| Formula | Space group | System | experimental value | Theory | Remark | Result |
|---|---|---|---|---|---|---|
| YIn31Te32S16 | Cm | - | - | HSEsol | - | net moment 0.00 μB per atom |
| Re4As6Se3 (01-12) | R3m | - | - | RPBE | - | adsorption energy of CO by RPBE -1.39 eV |
| T2-MgAl2C2 | - | - | - | r2SCAN | - | density 2.98 g/cm³; energy above competing phases -35 meV/atom; cohesive energy 5.01 eV/atom |
| Y3Cu4Ge4 | Immm | - | - | r²SCAN+rVV10 | - | energy of formation -0.68 eV per atom |
| NdCoC2 (010) | Cc | - | - | RPBE | - | adsorption energy of N by RPBE -0.37 eV |
| KNa5P2 | Immm | - | - | r²SCAN+rVV10 | - | density 1.57 g/cm³; energy above competing phases 65 meV/atom; cohesive energy 2.11 eV/atom |
| Cu2ZnSiTe2S2 | C2 | Tl on the Zn site | - | the study of a defect (r²SCAN, along one configuration coordinate) | - | width of the defect's emission band at half its height, at 300 K 0.27 eV; defect's Huang-Rhys factor 14.1 |
| Sm2Sn2O7 | P21/c | - | - | r2SCAN | - | volume 13.6 Å³ per atom |
| Ba2Mg5Pb3 | Ibam | - | - | r2SCAN | - | energy of formation -0.41 eV per atom |
| SiTe2 | Fdd2 | - | - | r²SCAN+rVV10 | - | volume 35.4 Å³ per atom |
| LaCo3Ga2 | P6/mmm | - | - | r2SCAN | - | root-mean-square Fermi velocity 1.77 10⁵ m/s; plasma frequency along a 1.71 eV; plasma frequency along b 1.71 eV; plasma frequency along c 2.33 eV |
| ThTaGe2 | Pnma | (203) surface | - | r²SCAN+rVV10 | - | surface energy 1.61 J/m² |
| WMo (311) | Fd-3m | - | - | r2SCAN | - | surface energy 3.65 J/m² |
| T′-lanthanum cuprate | I4/mmm | - | - | r2SCAN | - | surface energy of the lowest termination of the easiest face 0.89 J/m² |
| CsGaH3 | C2/m | (100) surface | - | r2SCAN | - | surface energy 0.11 J/m² |
| Hf2CuGe2 (001) | C2/m | - | - | the study of adsorption in the RPA (on RPBE's orbitals and structures) | - | energy of CO on one atom less that at its best other site, in the RPA -0.31 eV |
| LaAsO3 (11-1) | P21/m | - | - | the study of adsorption in HSE06 (starting from r²SCAN's structures) | - | adsorption energy of OH by HSE06 1.80 eV |
| TaCo2B2 | I4/mmm | - | - | r2SCAN | - | shear modulus 202 GPa; Young's modulus 500 GPa |
| hcp cadmium (0001) | - | - | - | r2SCAN | - | adsorption energy of H by r2SCAN 0.86 eV; adsorption energy of CO by r2SCAN -0.02 eV; adsorption energy of H less that of CO by r2SCAN 0.88 eV |
| Li16Fe8B7CO32 | C2 | - | - | HSE06 | - | volume 9.4 Å³ per atom |
| Mg3Al4Rh(HPO4)4(PO4)4·8H2O (100) | P1 | - | - | r2SCAN | may be polar | surface energy 0.71 J/m² |
| HoAgBi2 | P4/nmm | - | - | r²SCAN+rVV10 | - | shear modulus 27 GPa; Young's modulus 73 GPa |
| CoGe3S8F48 | C2/m | - | - | HSE06 | - | calculated band gap 2.77 eV |
| Bi3In5Se12 | Ia-3d | - | - | HSE06 | - | calculated least direct gap 1.96 eV |
| hafnium silicate | I41/amd | - | - | r2SCAN | - | elongation of the equilibrium shape 1.42; flatness of the equilibrium shape 1; share of the equilibrium shape on its main form of face 53 %; mean surface energy of the equilibrium shape 1.408 J/m²; formation energy of a 5 nm particle -3.324 eV per atom; sphericity of the equilibrium shape 0.90 |
| IrSi7O16 | C2 | - | - | r2SCAN | without LO-TO splitting | top optical phonon 1243 cm⁻¹ |
| CaGeO3 perovskite | Pnma | - | density 5.17 g/cm³ (perovskite) | HSE06 | - | calculated least direct gap 3.98 eV; calculated band gap with spin-orbit coupling 3.91 eV; density 5.17 g/cm³; energy above competing phases 95 meV/atom |
| Ba4Hf3O10 | I4/mmm | - | - | DD-r²SCANH with spin-orbit coupling | - | excess of the least direct gap over the band gap by DD-r2SCANH 0.05 eV |
| BiMg2VO6 | Cmcm | - | - | DD-RSH-CAM with spin-orbit coupling | - | calculated excess of the least direct gap over the band gap by DD-RSH-CAM 0.01 eV |
| BaMg15Cd8Te8Se16 | P1 | - | - | HSEsol | - | calculated band gap 2.64 eV |
| Ca2BiO2(AsO4) | Cmc21 | start: r²SCAN | - | GW (G₀W₀@r²SCAN) | - | calculated band gap 5.40 eV |
| CuZnPdO4 | Imma | neutral vacancy on the O sublattice | - | r2SCAN | - | change of the net moment by a vacancy 0.00 μB |